{"compound": "amorphous InGaZnO4", "system": "O atom (neighbours Zn at 1.94 Å (which has 4 O), Zn at 1.95 Å (4 O), Zn at 2.06 Å (5 O), In at 2.51 Å (6 O); 3.32 Å from the defect) at an O vacancy (charge 0; the missing O was bonded to 2 In and 2 Zn; nearest metals In at 1.7 Å, Zn at 1.8 Å, In at 2.4 Å, Ga at 3.0 Å and Zn at 3.5 Å)", "method": "r2SCAN ΔSCF", "remark": "not checked against measurements; a learned potential made the glass; includes a lasting rearrangement of the glass", "ΔEB(O 1s) with respect to the pristine-film O average [eV]": -0.70}
{"compound": "amorphous In-Zn oxide (In:Zn = 1:2)", "system": "O atom (neighbours Zn at 1.92 Å (which has 4 O), Zn at 1.95 Å (4 O), In at 2.09 Å (6 O); 3.96 Å from the defect) at an O vacancy (charge 0; the missing O was bonded to 2 In and 2 Zn; nearest metals In at 1.5 Å, Zn at 1.9 Å, In at 2.6 Å, Zn at 3.0 Å and Zn at 3.0 Å)", "method": "r2SCAN ΔSCF", "remark": "not checked against measurements; a learned potential made the glass", "ΔEB(O 1s) with respect to the pristine-film O average [eV]": -0.67}
{"compound": "α-cristobalite SiO2(101) with 4.9 single silanols per nm²", "system": "O atom (in ClH3MoO3; bonded to H and Mo; donating an H bond to O) of the adsorbed product of the step O-MoCl2(OH)2* + H2O → O-MoCl(OH)3* + HCl (earlier: MoCl5 binds at O-H and loses Cl as HCl, then H2O replaces the grafted group's Cl with OH, releasing HCl (twice)), coverage 0.61 per nm²", "method": "PBEsol ΔSCF on r2SCAN+rVV10 geometries", "remark": "not checked against measurements; the product may have lower forms", "ΔBE(O 1s) vs. gas-phase H₂O (reference O bonded to 2 H) [eV]": -2.56}
{"compound": "W(110)/a-Al₂O₃/W(110) stack with 6.2 extra O atoms per nm²", "system": "O atom (bonded to 3 W at 2.04 to 2.20 Å; 1.3 Å outside the electrode's outer plane) in a stack", "method": "r2SCAN ΔSCF", "remark": "atoms' shifts narrowly missed their lab check; one small model of the interface; the stack has a lower, rebuilt form; the shift's zero is unsure by a few tenths of an eV", "O 1s binding energy shift relative to the average in amorphous Al₂O₃ at 3 to 5.5 Å from the metal [eV]": -1.34}
{"compound": "o-Hf₀.₅Zr₀.₅O₂(100) on a-SiO₂", "system": "O atom (bonded to 2 Hf at 2.03 to 2.17 Å and 1 Zr at 2.16 Å; 5.7 Å into the orthorhombic Hf0.5Zr0.5O2 from the interface) in a stack", "method": "PBEsol ΔSCF on HSE06 geometries", "remark": "atoms' shifts narrowly missed their lab check; one small model of the interface; the alloy is an ordered stand-in", "O 1s core-level shift (CLS) from the average BE inside the orthorhombic Hf₀.₅Zr₀.₅O₂ layer [eV]": -0.22, "initial-state part of the O 1s shift (relative to the mean line inside the orthorhombic Hf0.5Zr0.5O2) [eV]": -0.19, "final-state (screening) part of the O 1s shift (relative to the mean line inside the orthorhombic Hf0.5Zr0.5O2) [eV]": -0.03}
{"compound": "amorphous In-Ga-Zn oxide (In:Ga:Zn = 1:4:1)", "system": "O atom (neighbours Ga at 1.83 Å (which has 4 O), Ga at 1.89 Å (4 O), Ga at 1.92 Å (4 O); 2.22 Å from the defect) at an O vacancy (charge +2; the missing O was bonded to 3 Ga; nearest metals Ga at 2.0 Å, Ga at 2.1 Å, Ga at 2.2 Å, Ga at 2.9 Å and Ga at 3.5 Å)", "method": "LAK ΔSCF on r2SCAN geometries", "remark": "not checked against measurements; a learned potential made the glass; includes a lasting rearrangement of the glass; without the cell's charged background, about 0.2 eV higher per unit of positive charge", "ΔEB(O 1s) with respect to the pristine-film O average [eV]": 0.87}
{"compound": "cubic Y₂O₃", "system": "H–F defect pair (Hᵢ–F_O), charge 0, atom: O with 4 Y at 2.19 to 2.35 Å, 4.6 Å from the defect", "method": "r2SCAN ΔSCF", "remark": "such values missed their lab check", "change in oxygen 1s binding energy from its perfect-crystal value [eV]": 0.25, "O 1s BE shift due to initial-state effects, relative to the perfect lattice [eV]": 0.22, "final-state contribution to the O 1s core-level shift relative to the perfect crystal [eV]": 0.03}
{"compound": "Si(001)–HfSiO₄ interface", "system": "O atom (bonded to 2 Si at 1.64 to 1.66 Å with an angle of 141°; 4.2 Å from the defect's centre; 0.1 Å into the Si from the interface) at a Si dangling bond (backed by three Si) (charge -1; 0.3 Å into the Si from the interface) in a stack", "method": "HSE06 ΔSCF", "remark": "atoms' shifts narrowly missed their lab check; one small model of the interface; includes this model's interface dipole", "O 1s chemical shift from the average binding energy in the bulk-like region of the amorphous HfSiO₄ in the absence of the defect [eV]": -0.79}
{"compound": "zinc-blende GaAs", "space_group": "F-43m", "system": "O on As's site next to interstitial H, charge +2, atom: O with 1 H at 0.98 Å and 2 Ga at 2.05 to 2.06 Å, part of the defect", "method": "HSE06 ΔSCF on r2SCAN geometries", "remark": "such values missed their lab check; one k-point can split like atoms by about 0.3 eV", "O 1s BE shift referenced to the oxygen-on-arsenic defect with charge +1 [eV]": 1.69}
{"compound": "corundum (Al₂O₃)", "system": "Cu on the Al site (Cu_Al), charge -2, atom: O with 3 Al at 1.78 to 1.86 Å, 2.5 Å from the defect", "method": "PBEsol ΔSCF on r2SCAN geometries", "remark": "such values missed their lab check", "change in oxygen 1s binding energy from its perfect-crystal value [eV]": -1.69}
{"compound": "SiO₂ film on the Si(110) substrate in model 2", "system": "O atom (bonded to 2 Si at 1.61 to 1.62 Å with an angle of 122°; 3.3 Å from the defect's centre; 0.5 Å into the amorphous SiO2 from the interface) at a Si dangling bond (backed by three Si, a centre of the Pb family) (charge 0; spin moment 1 μB; 2.2 Å into the Si from the interface) in a stack", "method": "PBEsol ΔSCF on HSE06 geometries", "remark": "atoms' shifts narrowly missed their lab check; one small model of the interface; the mean of any spin-split line", "XPS binding-energy shift of O 1s from the same atom's defect-free value [eV]": -0.05}
{"compound": "bare RuAl(110)", "system": "O atom (in O3Ru; bonded to Ru, and to Al and Ru of the surface) of reacted RuO4 (split into O2Ru (on Al and Ru) and 2 × O (on Al and Ru)), coverage 1.00 per nm²", "method": "RPBE ΔSCF on r2SCAN+rVV10 geometries", "remark": "not checked against measurements; other products may be lower", "O 1s core-electron binding energy shift (ΔCEBE) relative to O bound to Ru in an isolated RuO₄ molecule once the adsorbate-free substrate's work function is added [eV]": -4.55}
{"compound": "amorphous In-Ga oxide (In:Ga = 1:1)", "system": "O atom (neighbours Ga at 1.79 Å (which has 4 O), Ga at 1.89 Å (3 O), Ga at 2.00 Å (5 O); 2.77 Å from the defect) at an O vacancy holding one H (charge +1; as H on metal; the missing O was bonded to 2 In and 2 Ga; nearest metals In at 2.2 Å, Ga at 2.4 Å, Ga at 2.4 Å, In at 2.8 Å and Ga at 3.4 Å)", "method": "LAK ΔSCF on r2SCAN geometries", "remark": "not checked against measurements; a learned potential made the glass; without the cell's charged background, about 0.2 eV higher per unit of positive charge", "ΔEB(O 1s) with respect to the pristine-film O average [eV]": 0.50}
{"compound": "amorphous Al2O3 on amorphous InGa3Zn2O8", "system": "O atom (bonded to 3 Al at 1.77 to 1.87 Å; 2.4 Å from the defect's centre; 5.3 Å into the amorphous Al2O3 from the interface) at an O vacancy (charge 0; 5.2 Å into the amorphous Al2O3 from the interface) in a stack", "method": "HSE06 ΔSCF", "remark": "atoms' shifts narrowly missed their lab check; one small model of the interface; includes this model's interface dipole", "O 1s chemical shift from the average binding energy in the bulk-like region of the amorphous InGa₃Zn₂O₈ in the absence of the defect [eV]": 0.05}
{"compound": "A-La₂O₃", "system": "vacancy–vacancy defect pair (V_O–V_La), charge -1, on the O site with 4 La at 2.37 to 2.45 Å, atom: O with 3 La at 2.28 to 2.33 Å, 2.5 Å from the defect", "method": "PBEsol ΔSCF on r2SCAN geometries", "remark": "such values missed their lab check", "O 1s binding energy shift with respect to the corresponding site in the pristine bulk [eV]": -0.52, "O 1s core-level binding energy shift relative to the average over O sites in the perfect crystal [eV]": -0.39}
{"compound": "HfSiO4", "space_group": "I41/amd", "system": "Si on Hf's site, charge -2, atom: O with 2 Si at 1.63 to 1.91 Å and 1 Hf at 2.22 Å, 1.9 Å from the defect", "method": "PBEsol ΔSCF on r2SCAN geometries", "remark": "such values missed their lab check", "change in oxygen 1s binding energy from its perfect-crystal value [eV]": -0.57}
{"compound": "orthorhombic Hf0.5Zr0.5O2 between W(001) electrodes with 6.0 more O per nm²", "system": "O atom (bonded to 2 Hf at 2.13 to 2.18 Å and 2 Zr at 2.25 to 2.30 Å; 4.1 Å into the orthorhombic Hf0.5Zr0.5O2 from the electrode's outer plane that the polarization points towards) in a stack", "method": "r2SCAN ΔSCF", "remark": "atoms' shifts narrowly missed their lab check; one small model of the interface; the stack has a lower, rebuilt form; the shift's zero is unsure by a few tenths of an eV", "O 1s XPS chemical shift referenced to the mean line of atoms 3 to 5.5 Å from the metal in orthorhombic Hf₀.₅Zr₀.₅O₂ [eV]": -0.01}
{"compound": "amorphous 1:1:2 indium-gallium-zinc oxide", "system": "O atom (neighbours Zn at 1.84 Å (which has 4 O), Zn at 1.98 Å (4 O), Zn at 2.03 Å (4 O), In at 2.24 Å (5 O); 2.6 Å from the defect) at an O vacancy holding two H (charge 0; as two H on metals; the missing O was bonded to 2 In and 2 Zn; nearest metals Zn at 2.1 Å, Zn at 2.2 Å, In at 2.2 Å, In at 2.5 Å and Zn at 3.5 Å)", "method": "r2SCAN ΔSCF", "remark": "not checked against measurements; a learned potential made the glass", "ΔEB(O 1s) with respect to the pristine-film O average [eV]": -0.39}
{"compound": "a-HfO₂/ML-MoS₂", "system": "O atom (bonded to 1 H at 1.01 Å and 3 Hf at 2.23 to 2.28 Å; bonded to the added H; 3.7 Å into the amorphous HfO2 from the interface) at interstitial H (charge +1; 3.7 Å into the amorphous HfO2 from the interface) in a stack", "method": "r2SCAN ΔSCF on HSE06+D3(BJ) geometries", "remark": "atoms' shifts narrowly missed their lab check; one small model of the interface", "O 1s chemical shift from the average binding energy in the bulk-like region of the amorphous HfO₂ in the absence of the defect [eV]": 1.21}
{"compound": "Ir(111), with a quarter layer of O in fcc hollows (2×2)", "system": "O atom (bonded to H and O; donating an H bond to O) of intact adsorbed H2O2, coverage 0.98 per nm²", "method": "r2SCAN ΔSCF on r2SCAN+rVV10 geometries", "remark": "not checked against measurements; at best metastable, as a reacted form is lower", "O 1s binding energy plus the adsorbate-free surface's work function, minus the 1s binding energy of O bonded to H and O in gas-phase H₂O₂ [eV]": -3.50, "initial-state part of the O 1s shift (relative to O bonded to H and O in gaseous H2O2, after adding the adsorbate-free surface's work function) [eV]": 1.05, "final-state (screening) part of the O 1s shift (relative to O bonded to H and O in gaseous H2O2, after adding the adsorbate-free surface's work function) [eV]": -4.55}
{"compound": "bixbyite In₂O₃", "space_group": "Ia-3, #206", "system": "S on the O site (S_O), charge +2, atom: O with 1 S at 1.68 Å and 2 In at 2.27 to 2.29 Å, 1.7 Å from the defect", "method": "PBEsol ΔSCF on r2SCAN geometries", "remark": "such values missed their lab check", "change in oxygen 1s binding energy from its perfect-crystal value [eV]": 2.40}
{"compound": "Al₂O₃/Ga-terminated GaAs(001)", "system": "O atom (bonded to 3 Al at 1.75 to 1.87 Å; 1.9 Å into the amorphous Al2O3 from the interface) in a stack", "method": "PBEsol ΔSCF on HSE06 geometries", "remark": "atoms' shifts narrowly missed their lab check; one small model of the interface", "O 1s binding energy shift relative to the average inside the amorphous Al₂O₃ [eV]": 0.36, "O 1s binding energy shift without final-state screening, measured from the average line inside the amorphous Al₂O₃ [eV]": 0.44, "final-state contribution to the O 1s core-level shift relative to the mean line inside the amorphous Al₂O₃ [eV]": -0.08}
{"compound": "monoclinic HfO2(010) between TiN(001) electrodes with 7.5 more O per nm²", "system": "O atom (bonded to 4 Ti at 2.00 to 2.31 Å; 0.3 Å from the defect's centre; 0.3 Å into the electrode from the electrode's outer plane) at an N vacancy (in the electrode's outer plane) in a stack", "method": "LAK ΔSCF on r2SCAN geometries", "remark": "atoms' shifts narrowly missed their lab check; one small model of the interface; includes a wider rearrangement of the stack; atoms move off their sites; the shift's zero is unsure by a few tenths of an eV; includes this model's interface dipole", "BE(O 1s) − mean BE(O 1s in defect-free monoclinic HfO₂(010), 3–5.5 Å from the metal) [eV]": -0.41}
{"compound": "Hf0.5Zr0.5O2/SiO2 on Si(001)", "system": "O atom (bonded to 1 Si at 1.62 Å and 2 Hf at 2.08 to 2.28 Å; 0.5 Å into the amorphous SiO2 from the SiO2/Hf0.5Zr0.5O2 interface nearest the channel's lower face) in a stack", "method": "r2SCAN ΔSCF on HSE06 geometries", "remark": "atoms' shifts narrowly missed their lab check; one small model of the interface", "ΔEB(O 1s) relative to the average inside the amorphous SiO₂ on the upper channel face [eV]": -0.22}
{"compound": "amorphous HfO2 on amorphous In3GaZn2O8", "system": "O atom (bonded to 1 Ga at 1.82 Å, 2 Zn at 2.04 to 2.09 Å and 1 In at 2.11 Å; 6.9 Å into the amorphous In3GaZn2O8 from the interface) in a stack", "method": "PBEsol ΔSCF on HSE06 geometries", "remark": "atoms' shifts narrowly missed their lab check; one small model of the interface", "O 1s binding energy shift relative to the average inside the amorphous In₃GaZn₂O₈ [eV]": 0.27, "O 1s binding energy shift without final-state screening, measured from the average line inside the amorphous In₃GaZn₂O₈ [eV]": 0.18, "final-state contribution to the O 1s core-level shift relative to the mean line inside the amorphous In₃GaZn₂O₈ [eV]": 0.09}
{"compound": "TiN(111) with a complete O monolayer at the would-be N positions and 1/3 ML of H bound to O", "system": "O atom (in OH; bonded to H, and to Ti of the surface; one of 2 alike) of reacted H2O2 (split into 2 × OH (on Ti)), coverage 1.08 per nm²", "method": "r2SCAN ΔSCF on r2SCAN+rVV10 geometries", "remark": "not checked against measurements; an idealized termination; other products may be lower", "O 1s binding energy plus the adsorbate-free surface's work function, minus the 1s binding energy of O bonded to H and O in gas-phase H₂O₂ [eV]": -5.57, "initial-state part of the O 1s shift (relative to O bonded to H and O in gaseous H2O2, after adding the adsorbate-free surface's work function) [eV]": -2.23, "final-state (screening) part of the O 1s shift (relative to O bonded to H and O in gaseous H2O2, after adding the adsorbate-free surface's work function) [eV]": -3.34}
{"compound": "bare Co(0001) slab", "system": "O atom (bonded to Mo, and to Co of the surface) of intact adsorbed MoO2Cl2, coverage 1.19 per nm²", "method": "r2SCAN ΔSCF on r2SCAN+rVV10 geometries", "remark": "not checked against measurements; partly dissociated, with a bond stretched by over 18%; at best metastable, as a reacted form is lower", "O 1s core-electron binding energy shift (ΔCEBE) relative to O bound to Mo in an isolated MoO₂Cl₂ molecule once the adsorbate-free substrate's work function is added [eV]": -3.36, "O 1s BE shift, initial-state part (adsorbate-free surface WF added, reference: O bonded to Mo in gas-phase MoO₂Cl₂) [eV]": -0.23, "final-state term of ΔBE(O 1s) vs. O bonded to Mo in gas-phase MoO₂Cl₂, after adding the work function Φ of the adsorbate-free surface [eV]": -3.13}
{"compound": "amorphous 3:1:2 indium-gallium-zinc oxide", "system": "O atom (neighbours Ga at 1.85 Å (which has 4 O), In at 2.08 Å (5 O), In at 2.10 Å (6 O); 2.51 Å from the defect) at interstitial H (charge -1; as H on metal; nearest metals In at 1.8 Å, In at 2.1 Å, Zn at 2.6 Å, Ga at 3.1 Å and In at 3.2 Å)", "method": "HSE06 ΔSCF on r2SCAN geometries", "remark": "not checked against measurements; a learned potential made the glass; usually not the lowest form at this charge; without the cell's charged background, about 0.2 eV higher per unit of positive charge", "ΔEB(O 1s) with respect to the pristine-film O average [eV]": -0.23}
{"compound": "monoclinic HfO₂", "system": "Ti on the Hf site (Ti_Hf), charge 0, atom: O with 3 Hf at 2.12 to 2.20 Å and 1 Ti at 2.31 Å, 2.3 Å from the defect", "method": "PBEsol ΔSCF on r2SCAN geometries", "remark": "such values missed their lab check", "O 1s binding energy shift with respect to the corresponding site in the pristine bulk [eV]": -0.27, "O 1s core-level binding energy shift relative to the average over O sites in the perfect crystal [eV]": -0.03}
{"compound": "amorphous Ga2O3", "system": "O atom (neighbours Ga at 1.87 Å (which has 4 O), Ga at 1.88 Å (5 O), Ga at 1.89 Å (4 O); 2.4 Å from the defect) at an O vacancy (charge 0; the missing O was bonded to 4 Ga; nearest metals Ga at 1.5 Å, Ga at 1.8 Å, Ga at 2.3 Å, Ga at 2.3 Å and Ga at 3.4 Å)", "method": "r2SCAN ΔSCF", "remark": "not checked against measurements; a learned potential made the glass", "ΔEB(O 1s) with respect to the pristine-film O average [eV]": 0.46}
{"compound": "TiN(001)/a-HfO₂/a-SiO₂/TiN(001) with 1.7 nm⁻² of excess O", "system": "O atom (bonded to 4 Hf at 2.08 to 2.49 Å; 3.6 Å from the defect's centre; 4.1 Å into the amorphous HfO2 from the electrode's outer plane) at interstitial N (2.1 Å into the amorphous HfO2 from the electrode's outer plane) in a stack", "method": "PBEsol ΔSCF on r2SCAN geometries", "remark": "atoms' shifts narrowly missed their lab check; one small model of the interface; includes a wider rearrangement of the stack", "XPS binding-energy shift of O 1s from the same atom's defect-free value [eV]": -0.43, "initial-state component of the O 1s CLS vs. the same atom in the defect-free cell [eV]": -0.33, "final-state component of the O 1s CLS vs. the same atom in the defect-free cell [eV]": -0.10}
{"compound": "amorphous SiO2 on amorphous InGaZnO4 (model 2)", "system": "O atom (bonded to 2 Si at 1.67 to 1.73 Å and 1 In at 2.26 Å; 5.1 Å from the defect's centre; 1.8 Å into the amorphous SiO2 from the interface) at an O vacancy (charge 0; 0.4 Å into the amorphous SiO2 from the interface) in a stack", "method": "PBEsol ΔSCF on HSE06 geometries", "remark": "atoms' shifts narrowly missed their lab check; one small model of the interface; includes a wider rearrangement of the stack", "XPS binding-energy shift of O 1s from the same atom's defect-free value [eV]": 0.67, "initial-state component of the O 1s CLS vs. the same atom in the defect-free cell [eV]": 1.06, "final-state component of the O 1s CLS vs. the same atom in the defect-free cell [eV]": -0.39}